Simulation summary

AlMe2(OiPr) adsorbed on bare Cu2O(111), coverage 0.81 per nm², reacted: split into AlC4H10O (on Cu and O) and CH3 (on O), 1 Al-C bond opened
functional: HSE06-D3//r2SCAN+rVV10
remark: not checked against measurements; counts from the monomer, though the vapour can be largely dimers; other products may be lower
energy change on reactive adsorption of the gas-phase molecule (negative if exothermic): -4.05 eV

neutral hydrolysis of the Ge–N bond of GeF3-NHGe(OH)3 (a model cluster for the oxidized germanium nitride surface) in water, extra explicit H2O: 3, medium: pure water, mechanism: associative
functional: ωB97M-V/C-PCM//B3LYP-D4
remark: this method missed its lab check
ΔG of the reactant complex vs. separated reactants (25 °C): 22.0 kJ mol⁻¹
G_rel of the 1st intermediate (adduct, T = 25 °C, referenced to separated reactants): -12.1 kJ mol⁻¹
Gibbs free energy of the second intermediate (adduct) relative to the separated reactants at 25 °C: -19.7 kJ mol⁻¹
Gibbs free energy of TS3 (H transfer) relative to the separated reactants at 25 °C: -7.1 kJ mol⁻¹
G_rel of the 3rd intermediate (adduct, T = 25 °C, zero at isolated reactants): -25.3 kJ mol⁻¹
ΔG(TS4) vs. separated reactants (Ge-O formation, 25 °C): -15.7 kJ mol⁻¹